Simulation summary

When In₂ZnTe₃Se (No. 8) is calculated with HSE06@PBE, the calculated VBM–CBM gap is 1.25 eV.
When the (001) surface of rocksalt barium selenide (No. 225) (9.9 Å thick layer) is calculated with PBEsol, the mean nearest-neighbor separation is 3.237 Å, the slab thickness between the outermost nuclei is 6.511 Å and the minimum atomic pair distance r_min is 3.218 Å.
We ran LAK on a neutral He interstitial in alpha-cristobalite SiO2 (P41212) (24-atom cell, Si-rich) (remark: doubtful: it includes the strain energy of another functional's geometry) and found that its E_f is 0.19 eV.
When a zirconium-on-scandium substitution (ZrSc) in C15 Al₂Sc (No. 227) (sublattice concentration 1/8) is calculated with PBE (remark: doubtful: it includes the strain energy of another functional's geometry), the energy of substitution is -0.17 eV.
When a 2D form of NbSSe (No. 186) (1 layer thick) is calculated with PBE+D3(BJ), the mean nearest-neighbor separation is 2.512 Å, the vertical distance between the top and bottom atoms is 3.243 Å and the length of lattice vector a is 3.374 Å.
When the (11-20) surface of SiC (P3m1) (4.6 Å film) is calculated with PET-MAD-S 1.6 (machine-learned potential), the surface energy γ is 2.81 J m-2. When SiC (phase not stated) is measured, the mean surface energy is 2.8 J/m² (ceramic).
We ran rev-vdW-DF2 on the (101̄0) surface of NbTa₅N₆ (No. 189) (9.0 Å thick layer) and found that its work function φ is 4.96 eV.
We ran HSE06@PBE on the (11-20) surface of CsRbF2 (R-3m) (4.2 Å film) and found that its calculated smallest valence-to-conduction band gap at the same k-point is 6.317 eV.
We ran PBEsol on Mo₃TiC₂Si₂ (No. 156) and found that its length of lattice vector a is 3.072 Å and its unit-cell edge length c is 12.28 Å.
We ran PBEsol on Sc₃GaB₂N₆ (No. 8) and found that its harmonic mean of the directional hole effective masses is 1.252 mₑ.
We ran revPBE on the (010) surface of dimolybdenum carbide (No. 60) (12.1 Å thick layer) (remark: doubtful: it includes the strain energy of another functional's geometry) and found that its surface energy γ is 2.94 J m-2.
When a neutral nickel antisite on the thorium site (NiTh) (18-fold site) in Ni₁₇Th₂ (No. 194) (38-atom supercell) is calculated with PBEsol, the DOS within ~0.4 eV of EF is 1.499 states/eV per atom, the electron spin polarization in an energy window around EF is -43.01 %, the total magnetization of the cell is 13.55 μB and the maximum local spin moment is 0.598 μB.